DFT results

At the PET-OMat-S (machine-learned potential) level, a (11-20) slab of MoRu<sub>4</sub>Co (P-6m2) (d<sub>slab</sub> = 8.1 Å) shows a surface energy of 2.79 J/m2.
At the MS-B86bl level, NiCu<sub>2</sub>AgAl (Pm) shows a net magnetic moment of 0.07 μB/atom.